Rb₂TbScTe₄ in P2/m, Mg_Tb center | r2SCAN+rVV10 with HSE06 band edges (remark: further charges may be stable) | unpaired electrons outside 4f shells (charge 0) 1 | unpaired electrons outside 4f shells (charge -1) 0.00
DyNbO4 in I41/a, Nb on Dy's site | r2SCAN with HSE06 band edges (remark: further charges may be stable) | unpaired electrons outside 4f shells (charge +2) 0.00 | unpaired electrons outside 4f shells (charge +1) 1 | unpaired electrons outside 4f shells (charge 0) 2
K₂HfH₆ in P6̄2m, Tb_K center | r2SCAN with HSE06 band edges | unpaired electrons outside 4f shells (charge +2) 0.00 | unpaired electrons outside 4f shells (charge +1) 1 | unpaired electrons outside 4f shells (charge -1) 1
PdGeO4 in C2/m, Sm substituting for Pd | r2SCAN+rVV10 with HSE06 band edges (remark: further charges may be stable) | unpaired electrons outside 4f shells (charge +1) 2 | unpaired electrons outside 4f shells (charge 0) 1 | unpaired electrons outside 4f shells (charge -1) 0.00
PrErH₂Cl₄ in P6̄m2, Prᵢ center | r2SCAN+rVV10 with HSE06 band edges | unpaired electrons outside 4f shells (charge +3) 0.00 | unpaired electrons outside 4f shells (charge +2) 1 | unpaired electrons outside 4f shells (charge +1) 0.00 | unpaired electrons outside 4f shells (charge 0) 1
monoclinic zirconium(IV) oxide in P2₁/c, Sm_Zr center | r2SCAN with HSE06 band edges | unpaired electrons outside 4f shells (charge +1) 0.00 | unpaired electrons outside 4f shells (charge 0) 1 | unpaired electrons outside 4f shells (charge -1) 0.00
LaTmO3 in Pnma, Tm on La's site | r2SCAN with HSE06 band edges (remark: further charges may be stable) | unpaired electrons outside 4f shells (charge +2) 0.00 | unpaired electrons outside 4f shells (charge +1) 1 | unpaired electrons outside 4f shells (charge 0) 0.00 | unpaired electrons outside 4f shells (charge -2) 0.00
dithorium oxide phosphate in Cmce, Gd_Th center | r2SCAN with HSE06 band edges | unpaired electrons outside 4f shells (charge +2) 1 | unpaired electrons outside 4f shells (charge +1) 0.00 | unpaired electrons outside 4f shells (charge 0) 1 | unpaired electrons outside 4f shells (charge -1) 0.00